{"formula": "Ir(111)-(2×2) with 0.25 ML of O in fcc sites", "case": "O atom (in Cl3OW; bonded to W) of reacted WOCl4 (split into Cl3OW (on Ir and O) and Cl (on Ir)), surface concentration Γ = 0.98 nm⁻²", "xc": "PBEsol ΔSCF on r²SCAN+rVV10 geometries", "remark": "not checked against measurements; other products may be lower", "O 1s binding energy shift relative to O bonded to W in gas-phase WOCl4 (work function of the adsorbate-free surface added) [eV]": -2.68}
{"formula": "hydroxylated m-HfO2(-111) slab with 2.3 singly coordinated and 2.3 bridge-bonded OH groups per nm² of surface", "case": "O atom (bonded to C and Ti, and to Hf of the surface; one of 3 alike) of intact adsorbed Ti(OMe)4, surface concentration Γ = 0.76 nm⁻²", "xc": "r²SCAN ΔSCF on r²SCAN+rVV10 geometries", "remark": "not checked against measurements; a bond of the surface opens", "core-level O 1s binding-energy shift (relative to O bonded to C and Ti in gaseous Ti(OMe)4) [eV]": 0.49, "initial-state part of the O 1s shift (relative to O bonded to C and Ti in gaseous Ti(OMe)4) [eV]": 1.68, "final-state (screening) part of the O 1s shift (relative to O bonded to C and Ti in gaseous Ti(OMe)4) [eV]": -1.19}
{"formula": "SiO2/GaN(1-100) stack", "case": "O atom (bonded to 2 Si at 1.59 to 1.65 Å with an angle of 129°; 3.9 Å from the defect's centre; 3.3 Å into the amorphous SiO2 from the interface) at an N vacancy (charge +3; 0.6 Å into the GaN from the interface) in a stack", "xc": "r²SCAN ΔSCF on HSE06 geometries", "remark": "atoms' shifts narrowly missed their lab check; one small model of the interface; includes a wider rearrangement of the stack; atoms move off their sites; not converged with the cell's size", "O 1s core-level shift relative to the same atom in the defect-free structure [eV]": 4.48}
{"formula": "amorphous Al2O3 film on amorphous In3GaZn2O8", "case": "O atom (bonded to 1 H at 0.97 Å and 3 Al at 1.91 to 1.99 Å; bonded to the added H; 4.6 Å into the amorphous Al2O3 from the interface) at interstitial H (charge +1; 3.6 Å into the amorphous Al2O3 from the interface) in a stack", "xc": "PBEsol ΔSCF on HSE06 geometries", "remark": "atoms' shifts narrowly missed their lab check; one small model of the interface; includes a wider rearrangement of the stack", "O 1s core-electron binding energy shift (ΔCEBE), zeroed at the interior average of the amorphous Al2O3 film without the defect [eV]": 2.16, "initial-state term of the O 1s XPS chemical shift, measured from the mean peak position within the amorphous Al2O3 layer of the model without the defect [eV]": 1.73, "O 1s binding energy shift arising from final-state effects, relative to the average line inside the amorphous Al2O3 in the absence of the defect [eV]": 0.43}
{"formula": "bare α-quartz SiO2(0001) surface closed by Si–O–Si bridges", "case": "O atom (bonded to C and Al, and to Si of the surface) of intact adsorbed AlMe2(OiPr), surface concentration Γ = 0.70 nm⁻²", "xc": "PBEsol ΔSCF on r²SCAN+rVV10 geometries", "remark": "not checked against measurements", "ΔE_B(O 1s) relative to gas-phase Al(CH3)2(OiPr) (O bonded to C and Al) [eV]": 1.11}
{"formula": "amorphous Al2O3 on amorphous InGaZnO4", "case": "O atom (bonded to 3 Al at 1.78 to 1.84 Å; 2.4 Å from the defect's centre; 5.3 Å into the amorphous Al2O3 from the other interface) at an O vacancy (charge 0; 5.1 Å into the amorphous Al2O3 from the interface) in a stack", "xc": "r²SCAN ΔSCF on HSE06 geometries", "remark": "atoms' shifts narrowly missed their lab check; one small model of the interface", "O 1s core-level shift relative to the same atom in the defect-free structure [eV]": -0.01}
{"formula": "rhombohedral perovskite AlLaO3", "case": "Ni_{Al} center, charge +1, atom: O with 1 Ni at 1.88 Å, 1 Al at 1.98 Å and 4 La at 2.50 to 2.90 Å, 1.9 Å from the defect", "xc": "PBEsol ΔSCF on r²SCAN geometries", "remark": "such values missed their lab check; less sure, as charge may have moved towards the hole", "change in oxygen 1s binding energy from its perfect-crystal value [eV]": 0.15}
{"formula": "zinc-blende GaP", "sg": "F-43m", "case": "O on P's site next to interstitial H, charge +2, atom: O with 1 H at 0.98 Å and 2 Ga at 2.06 Å, part of the defect", "xc": "r²SCAN ΔSCF", "remark": "such values missed their lab check; one k-point can split like atoms by about 0.3 eV", "O 1s XPS chemical shift vs. O on the P site (q = +1) [eV]": 1.68, "initial-state O 1s binding-energy shift with respect to the O_P defect with charge +1 [eV]": 0.80, "final-state contribution to the O 1s core-level shift relative to O on the P site in charge state +1 [eV]": 0.88}
{"formula": "adsorbate-free Co (0001) facet", "case": "O atom (in OH; bonded to H, and to 3 Co of the surface) of the adsorbed product of the step H2O → OH* + H* (H2O dissociates at a bond to H), surface concentration Γ = 1.19 nm⁻²", "xc": "RPBE ΔSCF on r²SCAN+rVV10 geometries", "remark": "not checked against measurements; the product may have lower forms", "E_B(O 1s) + Φ(adsorbate-free surface) − E_B(O 1s of O bonded to 2 H in gas-phase H2O) [eV]": -3.55}
{"formula": "A-type La2O3", "case": "(Al_{La} + v_{La}) complex, charge -3, atom: O with 1 Al at 1.79 Å and 2 La at 2.30 Å, 1.8 Å from the defect", "xc": "HSE06 ΔSCF on r²SCAN geometries", "remark": "such values missed their lab check", "O 1s binding energy shift with respect to the corresponding site in the pristine bulk [eV]": -0.28, "O 1s core-level binding energy shift relative to the average over O sites in the perfect crystal [eV]": -0.14}
{"formula": "Mo(110)/m-HfO2(010)/Mo(110) MIM structure with 5.6 added oxygen atoms per nm²", "case": "O atom (bonded to 1 Mo at 2.01 Å and 2 Hf at 2.03 to 2.05 Å; 2.9 Å from the defect's centre; 1.9 Å into the monoclinic HfO2(010) from the electrode's outer plane) at N on O's site (1.7 Å into the monoclinic HfO2(010) from the electrode's outer plane) in a stack", "xc": "LAK ΔSCF on r²SCAN geometries", "remark": "atoms' shifts narrowly missed their lab check; one small model of the interface; the shift's zero is unsure by a few tenths of an eV", "O 1s binding energy shift referenced to the average in defect-free monoclinic HfO2(010) at 3–5.5 Å from the metal [eV]": -1.18}
{"formula": "a-In–Ga–Zn–O with cation ratio In:Ga:Zn = 3:1:1", "case": "O atom (neighbours Ga at 1.91 Å (which has 4 O), Zn at 2.05 Å (4 O), In at 2.27 Å (5 O), In at 2.32 Å (5 O); 2.73 Å from the defect) at an O vacancy (charge 0; the missing O was bonded to 3 In; nearest metals In at 1.7 Å, In at 1.9 Å, In at 2.0 Å, In at 3.6 Å and Zn at 3.7 Å)", "xc": "HSE06 ΔSCF on r²SCAN geometries", "remark": "not checked against measurements; a learned potential made the glass", "O 1s chemical shift in binding energy, referenced to the average of all O sites in the defect-free film [eV]": 0.21}
{"formula": "hydroxylated wurtzite ZnO(0001) surface with 5.6 OH per nm² in bridge sites", "case": "O atom (in C3H10NOSn; bonded to H and Sn, and to Zn of the surface) of the adsorbed product of the step O-SnMe(NMe2)2* + H2O → O-SnMe(NMe2)(OH)* + HNMe2 (earlier: SnMe(NMe2)3 binds at O-H and loses NMe2 as HNMe2), surface concentration Γ = 0.92 nm⁻²", "xc": "r²SCAN ΔSCF on r²SCAN+rVV10 geometries", "remark": "not checked against measurements; the slab has an unscreened polarization field; the product may have lower forms", "O 1s binding energy shift relative to O bonded to 2 H in gas-phase H2O [eV]": -5.24, "initial-state term of ΔE_B(O 1s) relative to O attached to 2 H in H2O gas [eV]": -1.62, "O 1s BE shift due to final-state effects, referenced to O with 2 bonded H neighbors in H2O vapor [eV]": -3.62}
{"formula": "amorphous Al2O3 film on amorphous InGaZn4O7", "case": "O atom (bonded to 1 H at 0.97 Å, 1 Ga at 1.88 Å, 1 Zn at 1.96 Å and 1 In at 2.30 Å; bonded to the added H; 4.2 Å into the amorphous InGaZn4O7 from the interface) at C on O's site with added H (charge +7; 2.8 Å into the amorphous InGaZn4O7 from the interface) in a stack", "xc": "r²SCAN ΔSCF on HSE06 geometries", "remark": "atoms' shifts narrowly missed their lab check; one small model of the interface; includes a wider rearrangement of the stack; an unsure alignment; atoms move off their sites", "O 1s core-level shift relative to the same atom in the defect-free structure [eV]": 3.19}
{"formula": "amorphous HfO2 on amorphous InGa3Zn2O8", "case": "O atom (bonded to 1 H at 0.97 Å and 2 Hf at 2.15 to 2.18 Å; bonded to the added H; 0.1 Å into the amorphous InGa3Zn2O8 from the interface) at an O vacancy with added 2 H (charge +4; 1.0 Å into the amorphous HfO2 from the interface) in a stack", "xc": "PBEsol ΔSCF on HSE06 geometries", "remark": "atoms' shifts narrowly missed their lab check; one small model of the interface; includes a wider rearrangement of the stack; the passivant doesn't stay bonded at the defect", "O 1s core-level shift relative to the same atom in the defect-free structure [eV]": 2.32, "O 1s ΔBE, initial-state part (with defect minus without, same atom) [eV]": 1.54, "final-state (screening) contribution to the O 1s binding energy shift relative to the same atom in the defect-free structure [eV]": 0.78}
{"formula": "amorphous Al2O3 film on amorphous SiO2", "case": "O atom (bonded to 3 Al at 1.74 to 1.84 Å; 2.1 Å from the defect's centre; 1.8 Å into the amorphous Al2O3 from the interface) at an O vacancy (charge 0; 0.5 Å into the amorphous Al2O3 from the interface) in a stack", "xc": "r²SCAN ΔSCF on HSE06 geometries", "remark": "atoms' shifts narrowly missed their lab check; one small model of the interface", "O 1s core-level shift relative to the same atom in the defect-free structure [eV]": -0.35}
{"formula": "a-In–Ga–Zn–O with cation ratio In:Ga:Zn = 3:2:1", "case": "O atom (neighbours Ga at 1.89 Å (which has 4 O), Ga at 1.93 Å (3 O), Zn at 2.02 Å (5 O), In at 2.35 Å (5 O); 2.51 Å from the defect) at an O vacancy holding one H (charge +1; as H on metal; the missing O was bonded to 2 In, 1 Ga and 1 Zn; nearest metals Ga at 1.9 Å, Zn at 2.1 Å, In at 2.3 Å, In at 2.7 Å and In at 3.2 Å)", "xc": "LAK ΔSCF on r²SCAN geometries", "remark": "not checked against measurements; a learned potential made the glass; without the cell's charged background, about 0.2 eV higher per unit of positive charge", "O 1s chemical shift in binding energy, referenced to the average of all O sites in the defect-free film [eV]": 0.43}
{"formula": "orthorhombic Hf0.5Zr0.5O2(100) on amorphous SiO2", "case": "O atom (bonded to 2 Hf at 2.06 to 2.36 Å and 2 Zr at 2.14 to 2.28 Å; 2.4 Å from the defect's centre; 5.4 Å into the orthorhombic Hf0.5Zr0.5O2 from the interface) at an O vacancy (charge +1; spin moment 1 μB; 4.5 Å into the orthorhombic Hf0.5Zr0.5O2 from the interface) in a stack", "xc": "HSE06 ΔSCF", "remark": "atoms' shifts narrowly missed their lab check; one small model of the interface; the alloy is an ordered stand-in; the mean of any spin-split line", "O 1s XPS shift relative to the mean line of pristine orthorhombic Hf0.5Zr0.5O2 [eV]": 0.41}
{"formula": "a-In–Ga–Zn–O with cation ratio In:Ga:Zn = 1:2:1", "case": "O atom (of a hydroxyl; neighbours Ga at 1.88 Å (which has 4 O), In at 2.11 Å (4 O); H at 1.005 Å; 1.0 Å from the defect) at interstitial H (charge +1; as a hydroxyl; nearest metals Ga at 2.4 Å, Ga at 2.5 Å, In at 2.6 Å, Ga at 2.7 Å and In at 3.0 Å)", "xc": "r²SCAN ΔSCF", "remark": "a learned potential made the glass; without the cell's charged background, about 0.2 eV higher per unit of positive charge", "O 1s chemical shift in binding energy, referenced to the average of all O sites in the defect-free film [eV]": 1.53}
{"formula": "a-In–Ga–Zn–O with cation ratio In:Ga:Zn = 2:1:2", "case": "O atom (of a hydroxyl; neighbours Zn at 1.98 Å (which has 4 O), In at 2.31 Å (5 O), In at 2.49 Å (5 O); H at 0.978 Å; 0.98 Å from the defect) at interstitial H (charge -1; as a hydroxyl; nearest metals Zn at 2.4 Å, In at 2.5 Å, Zn at 2.7 Å, In at 2.9 Å and In at 3.0 Å)", "xc": "LAK ΔSCF on r²SCAN geometries", "remark": "a learned potential made the glass; it may ionize in a larger cell; metals trap two of the electrons, and in HSE06 such forms are almost never as stable as charge +1; without the cell's charged background, about 0.2 eV higher per unit of positive charge", "O 1s chemical shift in binding energy, referenced to the average of all O sites in the defect-free film [eV]": 1.05}
{"formula": "hydroxylated m-ZrO2(-111) at a bridging OH coverage of 4.5 nm⁻²", "case": "O atom (bonded to 2 H, and to Zr of the surface; donating an H bond to O) of intact adsorbed H2O, surface concentration Γ = 0.75 nm⁻²", "xc": "HSE06 ΔSCF on r²SCAN+rVV10 geometries", "remark": "not checked against measurements; a bond of the surface opens", "O 1s binding energy shift relative to O bonded to 2 H in gas-phase H2O [eV]": -2.30}
{"formula": "amorphous HfO2/monolayer WS2 stack", "case": "O atom (bonded to 2 Hf at 1.92 to 1.98 Å with an angle of 116°; 2.4 Å from the defect's centre; 1.2 Å into the amorphous HfO2 from the interface) at an O vacancy (charge +1; spin moment 1 μB; 3.2 Å into the amorphous HfO2 from the interface) in a stack", "xc": "HSE06 ΔSCF on HSE06+D3(BJ) geometries", "remark": "atoms' shifts narrowly missed their lab check; one small model of the interface; the mean of any spin-split line", "O 1s core-electron binding energy shift (ΔCEBE), zeroed at the interior average of the amorphous HfO2 film without the defect [eV]": -0.45}
{"formula": "amorphous HfO2 film on amorphous In2O3", "case": "O atom (bonded to 2 In at 2.06 to 2.10 Å and 1 Hf at 2.17 Å; 4.1 Å from the defect's centre; 1.4 Å into the amorphous In2O3 from the interface) at Al on In's site with added H (charge +1; 1.0 Å into the amorphous HfO2 from the interface) in a stack", "xc": "HSE06 ΔSCF", "remark": "atoms' shifts narrowly missed their lab check; one small model of the interface", "O 1s core-level shift relative to the same atom in the defect-free structure [eV]": -0.44}
{"formula": "beta-Ga2O3", "case": "(Be_{Ga} + Sn_{Ga}) complex, charge 0, on the Ga site with 4 O at 1.84 to 1.87 Å and the Ga site with 6 O at 1.94 to 2.08 Å, atom: O with 1 Be at 1.91 Å, 1 Sn at 2.04 Å and 2 Ga at 2.09 to 2.10 Å, 1.9 Å from the defect", "xc": "r²SCAN ΔSCF", "remark": "such values missed their lab check", "O 1s binding energy shift with respect to the corresponding site in the pristine bulk [eV]": -0.39, "O 1s core-level binding energy shift relative to the average over O sites in the perfect crystal [eV]": -0.29, "O 1s BE shift due to initial-state effects, relative to the same lattice site in the pristine bulk [eV]": -0.30, "ΔE_B(O 1s) due to final-state effects (vs. the same site in the pristine host) [eV]": -0.09}
{"formula": "cubic O3Sc2", "sg": "#206", "case": "(Mg_{Sc} + Mg_{Sc}) complex, charge 0, on the Sc site with 6 O at 2.08 to 2.16 Å and the Sc site with 6 O at 2.12 Å, atom: O with 1 O at 1.53 Å, 2 Mg at 2.04 to 2.34 Å and 1 Sc at 2.29 Å, 2.0 Å from the defect", "xc": "PBEsol ΔSCF on r²SCAN geometries", "remark": "such values missed their lab check; less sure, as charge may have moved towards the hole", "change in oxygen 1s binding energy from its perfect-crystal value [eV]": 2.04}
{"formula": "a-In–Ga–Zn–O with cation ratio In:Ga:Zn = 5:1:6", "case": "O atom (neighbours In at 2.16 Å (which has 5 O), In at 2.16 Å (5 O), In at 2.26 Å (5 O), In at 2.27 Å (6 O); 2.71 Å from the defect) at an O vacancy (charge +2; the missing O was bonded to 3 In; nearest metals In at 2.1 Å, In at 2.3 Å, In at 2.4 Å, In at 3.0 Å and In at 3.2 Å)", "xc": "r²SCAN ΔSCF", "remark": "not checked against measurements; a learned potential made the glass; without the cell's charged background, about 0.2 eV higher per unit of positive charge", "O 1s chemical shift in binding energy, referenced to the average of all O sites in the defect-free film [eV]": 0.28}
{"formula": "amorphous Al2O3 on bixbyite In2O3(001)", "case": "O atom (bonded to 3 Al at 1.73 to 1.90 Å; 2.2 Å from the defect's centre; 2.4 Å into the amorphous Al2O3 from the interface) at an O vacancy (charge 0; 1.9 Å into the amorphous Al2O3 from the interface) in a stack", "xc": "HSE06 ΔSCF", "remark": "atoms' shifts narrowly missed their lab check; one small model of the interface; includes this model's interface dipole", "core-level O 1s binding-energy shift (relative to the mean line inside the bixbyite In2O3 without the defect) [eV]": 0.75}
{"formula": "amorphous Ga-Zn-O with Ga:Zn = 5:1", "case": "O atom (of a hydroxyl; neighbours Ga at 1.90 Å (which has 4 O), Ga at 1.90 Å (4 O); H at 0.969 Å; 0.97 Å from the defect) at interstitial H (charge +1; as a hydroxyl; nearest metals Ga at 2.5 Å, Ga at 2.5 Å, Ga at 2.8 Å, Zn at 3.1 Å and Zn at 3.3 Å)", "xc": "LAK ΔSCF on r²SCAN geometries", "remark": "a learned potential made the glass; without the cell's charged background, about 0.2 eV higher per unit of positive charge", "O 1s chemical shift in binding energy, referenced to the average of all O sites in the defect-free film [eV]": 2.24}
{"formula": "amorphous phase of InGaZnO4 (270 K/ps quench)", "case": "O atom (neighbours Zn at 1.88 Å (which has 4 O), Zn at 1.97 Å (3 O), Zn at 1.98 Å (4 O), Zn at 2.05 Å (4 O); 2.69 Å from the defect) at an O vacancy holding one H (charge -1; as H on metal; the missing O was bonded to 1 In, 1 Ga and 2 Zn; nearest metals Ga at 1.7 Å, Zn at 1.9 Å, In at 2.1 Å, Zn at 2.2 Å and Zn at 3.4 Å)", "xc": "HSE06 ΔSCF on r²SCAN geometries", "remark": "not checked against measurements; a learned potential made the glass; metals trap two of the electrons, and in HSE06 such forms are almost never as stable as charge +1; without the cell's charged background, about 0.2 eV higher per unit of positive charge", "O 1s chemical shift in binding energy, referenced to the average of all O sites in the defect-free film [eV]": -0.13}
{"formula": "Al2O3/Al0.25Ga0.75N(0001) stack", "case": "O atom (bonded to 2 Al at 1.70 to 1.72 Å with an angle of 119°; 2.4 Å from the defect's centre; 5.2 Å into the amorphous Al2O3 from the interface at the Ga face (0001) of Al0.25Ga0.75N) at interstitial H (charge -1; 3.4 Å into the amorphous Al2O3 from the interface at the Ga face (0001) of Al0.25Ga0.75N) in a stack", "xc": "PBEsol ΔSCF on HSE06 geometries", "remark": "atoms' shifts narrowly missed their lab check; one small model of the interface; the glass has partly ordered", "O 1s core-level shift relative to the same atom in the defect-free structure [eV]": -0.32, "O 1s ΔBE, initial-state part (with defect minus without, same atom) [eV]": -0.33, "final-state (screening) contribution to the O 1s binding energy shift relative to the same atom in the defect-free structure [eV]": 0.01}
{"formula": "amorphous In-Zn oxide (In:Zn = 2:1)", "case": "O atom (neighbours In at 2.02 Å (which has 4 O), In at 2.08 Å (5 O), In at 2.32 Å (6 O), In at 2.44 Å (6 O); 2.48 Å from the defect) at an O vacancy (charge +2; the missing O was bonded to 3 In; nearest metals In at 2.3 Å, In at 2.3 Å, In at 2.4 Å, Zn at 3.1 Å and In at 3.6 Å)", "xc": "r²SCAN ΔSCF", "remark": "not checked against measurements; a learned potential made the glass; without the cell's charged background, about 0.2 eV higher per unit of positive charge", "O 1s chemical shift in binding energy, referenced to the average of all O sites in the defect-free film [eV]": 0.75}
{"formula": "amorphous HfO2 on amorphous Al2O3", "case": "O atom (bonded to 4 Al at 1.81 to 2.11 Å; 3.9 Å into the amorphous Al2O3 from the interface) in a stack", "xc": "r²SCAN ΔSCF on HSE06 geometries", "remark": "atoms' shifts narrowly missed their lab check; one small model of the interface", "O 1s binding energy shift relative to the average inside the amorphous Al2O3 [eV]": 0.59}